Simulation summary

Compound, Space group, Case, Functional, Remark, Result
LaAl6, Pm-3m, -, r²SCAN, -, lowest optical phonon at the zone centre (negative if imaginary) -75.22 cm⁻¹
NiPdPtFe, Pmmm, "(001) biaxial strain, ε∥ = -3.6%, ε⊥ = 0", EAM (force field), -, "energy relative to the unstrained cell 46.46 meV/atom; mean in-plane stress, positive in tension -17.55 GPa"
GeCO4, C2, -, HSE06@PBE, -, calculated band gap 5.85 eV
ordered Ta0.6Nb0.4C, R-3m, uniaxial [11-20] strain of +2%, GGA-PBEsol, -, "density of states within about 0.2 eV of the Fermi level 0.338 states/eV per atom; energy relative to the unstrained cell 6.901 meV/atom; uniaxial stress, positive in tension 9.745 GPa"
GeSi2N4, Pm, -1% equibiaxial strain in (001), PET-OMat-S (machine-learned potential), -, volume 11.1 Å³ per atom
BiSb3Te6, -, atomically thin sheet, GLLB-SC, -, mean electron effective mass 0.11 electron masses
PtHfSSe3, -, "atomically thin sheet, +3% equibiaxial in-plane strain", GGA-PBEsol, doubtful, ionization potential 5.66 eV
Sb, -, sheet, GGA-PBEsol, -, lattice constant a 4.331 Å; lattice constant b 4.671 Å; mean distance to the nearest neighbour 2.821 Å; height between the outermost atoms 2.795 Å; shortest distance from Sb to its first shell of neighbours 2.821 Å; longest distance from Sb to its first shell of neighbours 2.917 Å